Co (P6_3/mmc), (0001) cleavage with Mg replacing Co atoms at the fracture plane, Mg areal density 4.78 nm⁻², i.e. 1 per 4 in-plane primitive cells, uncharged cell, interlayer spacing 1.98 Å at the cut by RPBE on rescaled PBEsol geometries (remark: not checked against measurements) => change in unrelaxed cleavage energy per Mg atom with respect to the pristine crystal -0.54 eV, peak tensile stress in unrelaxed cleavage, approximated by the stress at PBEsol's peak-stress opening 25.7 GPa, relative change in cohesive strength vs. the pure crystal (estimated at the separation where the PBEsol traction peaks) -11.1 %
a-GaZnO (Ga:Zn = 2:1), Zn atom (bonded to 4 O at 1.90 to 1.99 Å), defect-free, melt-quenched sample 1 by LAK on r2SCAN geometries (remark: such values missed their lab check; a learned potential made the glass) => nuclear quadrupole coupling constant C_Q of ⁶⁷Zn 19.2 MHz
anatase TiO2 (I41/amd), Al on Ti's site next to a vacancy of O, in its lowest form at each charge by DFT-HSE06 (remark: the supercell may bias an open shell's anisotropy; it may have changed its form; not checked against measurements) => defect level E(+2/+1) − E_v, hydrostatic strain with ΔV/V₀ = -1.5% 0.576 eV, Fermi level above E_V at which the stable charge state changes between +2 and +1, with -2% biaxial strain in the (001) plane 0.629 eV
CpH adsorbed on Al/Ni-terminated NiAl(110) precovered with 6.4 Al(CH3) per nm², 0.94 nm² of surface per periodic cell by rev-vdW-DF2 (remark: this method missed its lab check on clean surfaces) => E_ads (negative if bound) -0.26 eV
gaseous Ni(CO)3(thf), thf: tetrahydrofuran by PBE0-D3(BJ) => electric dipole moment 4.76 D, HOMO eigenvalue -6.61 eV, calculated E_LUMO − E_HOMO 5.17 eV, vibrational zero-point energy 374.6 kJ mol⁻¹, S°(298 K) 504 J/(mol K), harmonic wavenumber of the most intense infrared absorption 2100 cm⁻¹
a-SiO2 slab with 4.1 surface OH per nm², reaction O-H* + Hf(NEtMe)4 → O-Hf(NEtMe)3* + HNEtMe (Hf(NEtMe)4 = tetrakis(ethylmethylamido)hafnium) at a full inhibitor layer of bis(dimethylamino)dimethylsilane (bound by SiMe2(NMe2)2 + H* → SiC4H12N* + C2H7N; 2.1 per nm²), cell footprint 1.45 nm² by HSE06-D3(BJ)//r2SCAN+rVV10 (remark: not checked against measurements; one patch of a glass that a learned potential made; the slab has a lower form) => reaction energy from the separated reactants to the adsorbed products -0.78 eV, reaction energy between isolated reactants and isolated products -0.78 eV
Bi adatom on free-standing monolayer GaS by r2SCAN+rVV10+SOC (remark: its spin or shape changed in this method; such values missed their lab check) => (2+/+) thermodynamic transition level above the valence band edge -1.02 eV, (2+/+) thermodynamic transition level below the conduction band edge 3.82 eV, (+2/+1) charge transition level relative to the vacuum level -7.51 eV, (+/0) thermodynamic transition level above the valence band edge 1.04 eV, (+/0) thermodynamic transition level below the conduction band edge 1.76 eV, (+1/0) charge transition level relative to the vacuum level -5.45 eV
Ru6 cluster adsorbed on clean TiC(100), lowest-energy isomer identified, without surface reaction by RPBE (remark: the same calculation in r2SCAN+rVV10 missed its lab check) => −E_form per atom of the adsorbed cluster, relative to isolated adatoms (positive = stable) 1.13 eV, energy to remove one atom from the cluster as an isolated adatom 2.11 eV, energy per atom relative to the bulk metal 1.09 eV, binding energy per atom relative to free atoms (positive = bound) 4.89 eV
dangling bond on twofold Al-coordinated O with H added near the interface between amorphous Al2O3 and a MoS2 monolayer, 1.7 angstroms inside the Al2O3 (amorphous) from interface 1 by r2SCAN+rVV10 (remark: one site in one model; a lower structure may be missing; not checked against measurements) => binding energy (positive if bound) relative to interstitial H 6.5 Å into the amorphous Al2O3 (Fermi level at the VBM of monolayer MoS2) 1.47 eV, binding energy (positive if bound) relative to interstitial H 6.5 Å into the amorphous Al2O3 (Fermi level at mid-gap of monolayer MoS2) 1.47 eV, binding energy (positive if bound) relative to interstitial H 6.5 Å into the amorphous Al2O3 (Fermi level at the CBM of monolayer MoS2) 1.47 eV
gas-phase dissociation CuCl(NMe3)⁺ → Cu(NMe3)⁺ + Cl by ωB97M-V//ωB97X-D3(BJ) (remark: not checked against measurements; the double hybrid and the other functionals disagree) => dissociation energy D_0 1.98 eV
the gas-phase reaction PtHMe(cod) → Pt(cod) + CH4, cod: 1,5-cyclooctadiene by PBE0-D3(BJ) => absolute wavenumber of the transition state's imaginary normal mode 657 cm⁻¹, d_TS(Pt-H), breaking bond 1.604 angstrom, d_TS(Pt-C), breaking bond 2.148 angstrom, C-H distance of the forming bond at the TS 1.394 angstrom
a-HfO2 slab with 6.7 surface OH per nm², (cyclopentadienyl)tris(dimethylamido)hafnium adsorbed on a full inhibitor layer of benzenethiol (bound by PhSH + OH* → C6H5S* + H2O; 4.2 per nm²), cell footprint 1.19 nm² by transition-state theory on ωB97M-V//r2SCAN+rVV10 (remark: not checked against measurements; one patch of a glass that a learned potential made; with estimated vibrations) => Arrhenius activation energy of molecular desorption at 250 °C 0.84 eV, log10 of the rate coefficient for molecular desorption in s⁻¹ at 150 °C 9.1, log10 of the rate coefficient for molecular desorption in s⁻¹ at 250 °C 11.0, log10 of the rate coefficient for molecular desorption in s⁻¹ at 350 °C 12.3
hydrogen-covered silicon (111) surface, reaction Ge2H6(g) + H* → GeH3* + GeH4(g) (exchange with a surface group; the molecule's Ge atom gives one of its own H atoms to the leaving group, and takes the surface's) at a surface Si atom, cell cross-section 1.15 nm² parallel to the surface by r2SCAN+rVV10 (remark: not checked against measurements; the saddle covers only part of the step) => activation energy with respect to the adsorbed reactant 1.51 eV, transition-state energy relative to the separated reactants 1.30 eV, reverse barrier from the adsorbed products 1.62 eV, energetic span δE, max(E_j − E_i) with state j after state i, desorption included 1.51 eV
wurtzite GaN with B on 8.33% of the cation sites, (0001) film at +2% biaxial strain, one quasi-random Ga44B4N48 cell by DFT (LDA) (remark: the same calculation in r2SCAN+rVV10 missed its lab check) => ε_∞ perpendicular to c 5.82, high-frequency relative permittivity ε_∞ along c 5.83
gas-phase dissociative ionization e⁻ + AlH2(NHMe) → AlH(NHMe)⁺ + H + 2 e⁻ by CCSD(T)//ωB97X-D3(BJ) (remark: not checked against measurements) => thermochemical onset at 0 K 10.40 eV
hydroxylated monoclinic ZrO2(-111) with 4.5 bridging OH nm⁻², reaction O-H* + Ru(EtCp)2 → O-Ru(EtCp)* + EtCpH (Ru(EtCp)2 = bis(ethylcyclopentadienyl)ruthenium) at a full inhibitor layer of aniline (bound by aniline + OH* → C6H6N* + H2O; 2.3 per nm²), A = 1.33 nm², P = 10 Pa by transition-state theory on HSE06-D3(BJ)//r2SCAN+rVV10 (remark: not checked against measurements; from a constrained structure, not a true saddle; with estimated vibrations) => log10 of the net rate per site in s⁻¹ at 150 °C, ignoring competing reactions -14.8, log10 of the net rate per site in s⁻¹ at 250 °C, ignoring competing reactions -12.4, log10 of the net rate per site in s⁻¹ at 350 °C, ignoring competing reactions -10.7
a-Ta2O5 slab with 4.7 surface OH per nm², reaction [C2H3O2]* + Ru(tmm)(CO)3 → [C2H3O2]Ru(tmm)(CO)2* + CO (Ru(tmm)(CO)3 = tricarbonyl(trimethylenemethane)ruthenium) at a full inhibitor layer of acetic acid (bound by AcOH + OH* → C2H3O2* + H2O; 3.9 per nm²), less one molecule per cell,, A = 1.27 nm², P = 10 Pa by transition-state theory on HSE06-D3(BJ)//r2SCAN+rVV10 (remark: not checked against measurements; from a constrained structure, not a true saddle; one patch of a glass that a learned potential made; the slab has a lower form; with estimated vibrations) => log10 of the net rate per site in s⁻¹ at 150 °C, ignoring competing reactions -8.9, log10 of the net rate per site in s⁻¹ at 250 °C, ignoring competing reactions -7.0, log10 of the net rate per site in s⁻¹ at 350 °C, ignoring competing reactions -6.0
Ga–As oxidation by H2O2(aq) in GaAs modeled as the Ga(OH)2(H2O)-AsH2 cluster, no additional explicit water molecules, 1 M etchant, stepwise oxidation by PBE0-D3(BJ)/SMD//B3LYP-D4 (remark: this method missed its lab check; the change with temperature is unreliable; B3LYP-D4 and ωB97M-V disagree, so the saddle may be misplaced; the metal has fewer neighbors than in many solids, so may react far more easily than its film; the metal may hold too few waters; ωB97M-V's barriers on metals are below measured ones) => log10(k_Eyring/s⁻¹) per bond at 80 °C with 1 mol/L etchant -3.6
NiSi (100) (Pnma), outer planes as cut: Ni/Ni/Si/Si at depths of 0.0/0.1/1.0/1.7 Å, axes: 5.2 × 3.4 × 5.6 Å by optB88-vdW//rev-vdW-DF2 (remark: not checked against measurements) => work function Φ 5.0 eV [observed: NiSi (Pnma): work function 4.84 eV]
bare W(100) surface, one impact of a neutral 25 eV He atom, normally incident, aimed 1.41 Å from one top-layer W atom and 1.74 Å from another, substrate temperature 0 K, depths relative to the highest substrate atom, negative above it by r2SCAN molecular dynamics (remark: one trajectory, not a mean) => lattice kinetic energy of the slab at time 0.4 fs 0.00 eV, lattice kinetic energy of the slab at time 2.3 fs 0.00 eV, lattice kinetic energy of the slab at time 4.1 fs 0.00 eV, lattice kinetic energy of the slab at time 6 fs 0.00 eV, lattice kinetic energy of the slab at time 8 fs 0.00 eV, lattice kinetic energy of the slab at time 10.1 fs 0.03 eV
the gas-phase ion-pair formation e⁻ + Ga(O2CH) → Ga⁺ + O2CH⁻ + e⁻ by ωB97M-V//ωB97X-D3(BJ) (remark: not checked against measurements) => thermochemical onset at 0 K 7.23 eV
elementary step CH3CCCCH3* + * → CH3CCCCH2* + H* on Mo(110) by r2SCAN+rVV10//rev-vdW-DF2 (remark: the same calculation in rev-vdW-DF2 missed its lab check) => E_TS − E_IS, with the adsorbed reactant as initial state 0.62 eV
gaseous GeO, name: germanium monoxide by ωB97M-V without VV10//ωB97X-D3(BJ) (remark: not checked against measurements) => rotationally averaged electronic polarisability in the static limit 4.58 Å3
low-density amorphous InGaZnO4 (4.75 g/cm³), O atom (bonded to 2 In and 2 Zn; 3.78 Å from the defect) at an O vacancy holding one H (charge -1; as H on metal; the missing O was bonded to 2 In, 1 Ga and 1 Zn; nearest metals Zn at 2.1 Å, Ga at 2.2 Å, In at 2.6 Å, Ga at 3.2 Å and In at 3.2 Å) by DFT-r2SCAN (remark: such values missed their lab check; a learned potential made the glass; it may ionize in a larger cell; metals trap two of the electrons, and in HSE06 such forms are almost never as stable as charge +1; includes a lasting rearrangement of the glass) => ¹⁷O quadrupolar coupling constant C_Q 3.29 MHz, quadrupolar asymmetry 0.64
the reaction TiHCl3* → TiCl3* + H* on Al-terminated Al3Ti(110) by optB88-vdW//rev-vdW-DF2 (remark: the same calculation in rev-vdW-DF2 missed its lab check) => E_TS − E_IS, with the adsorbed reactant as initial state 0.78 eV
Ru (P63/mmc), Y on Ru's site by LAK + defect scattering theory => Δρ_0,avg/c in the dilute limit 6.76 μΩ cm per at.%
an isolated pair of neutral W atoms, lowest electronic state found, spin-unrestricted by scalar-relativistic ωB97M-V (remark: unlike r2SCAN's) => excess of α over β electrons at an interatomic distance of 0.6 Å 0.00, excess of α over β electrons at an interatomic distance of 0.7 Å 0.00
oxygen vacancy (V_O) close to the interface between amorphous SiO2 and amorphous InGaZnO4 (model 2), 5.4 Å into the amorphous SiO2 from interface 1, total charge 0, reaction: Si-Si + NH3 → Si-NH2 + H-Si by RPBE + transition-state theory with a kT/h prefactor (remark: one path at one site in one model; not checked against measurements) => log10 of the forward rate constant (s⁻¹) from the ZPE-corrected barrier at 125 °C -13.1, log10 of the forward rate constant (s⁻¹) from the ZPE-corrected barrier at 400 °C -2.2, log10 of the ZPE-corrected reverse rate constant in s⁻¹ at 125 °C -7.3, log10 of the ZPE-corrected reverse rate constant in s⁻¹ at 400 °C 1.2
hydroxylated (0001) face of wurtzite-phase ZnO with bridging OH at an areal density of 5.6 nm⁻², band of the bend of OH bonded to three Zn (the higher in wavenumber of 2 such; one mode per cell) at the reacting site after the step O-H* + MoO2Cl2 → O-MoO2Cl* + HCl, cell covering 1.1 square nanometres by r2SCAN+rVV10 (remark: such values missed their lab check in r2SCAN+rVV10; the slab has an unscreened polarization field; the product may have lower forms) => harmonic frequency 703 cm⁻¹, harmonic wavenumber after deuteration (H → D) 533 cm⁻¹
aqueous cleavage of the Si-O bond of Si(OH)2-O in the ring Si(OH)2O(Si(OH)2O) (a cluster model of strained SiO2) by HF with H3O⁺, explicit solvation by 3 extra waters, 1 molar etchant in preassociated form, associative channel by PBE0-D3(BJ)/SMD//B3LYP-D4 (remark: this method missed its lab check; the change with temperature is unreliable) => base-10 logarithm of the per-bond Eyring rate in s⁻¹ at 80 °C and a pre-associated etchant concentration of 1 mol L⁻¹ 6.4
gaseous Ni(PH3), name: (phosphine)nickel by B2GP-PLYP-D3(BJ)//ωB97X-D3(BJ) => triplet energy relative to the singlet (without ZPE) 1.36 eV
bare α-Al2O3(0001), C atom (bonded to 3 F and C) of intact adsorbed CF3COOH, coverage 0.73 per nm² by r2SCAN ΔSCF on r2SCAN+rVV10 geometries (remark: not checked against measurements; at best metastable, as a reacted form is lower; a bond of the surface opens; less sure, as electrons probably drifted into a level that the hole pulls down) => BE(C 1s) − BE(C 1s, C bonded to 3 F and C in CF3COOH gas) -1.62 eV, final-state contribution to the C 1s core-level shift relative to C bonded to 3 F and C in gas-phase CF3COOH -1.48 eV